Task: estimate the HSE06 result for an O atom (bonded to 3 Zr at 2.06 to 2.35 Å; 2.5 Å from the defect's centre; 3.8 Å into the amorphous Hf0.5Zr0.5O2 from the SiO2/Hf0.5Zr0.5O2 interface nearest the channel's lower face) at an O vacancy (charge +2; 2.8 Å into the amorphous Hf0.5Zr0.5O2 from the SiO2/Hf0.5Zr0.5O2 interface nearest the channel's lower face) in a stack of Hf0.5Zr0.5O2/SiO2 on Si(001) (remark: one small model of the interface; atoms move off their sites; the defect has rebonded away from its first site).
Answer: ground-state IAO charge of O -0.82 e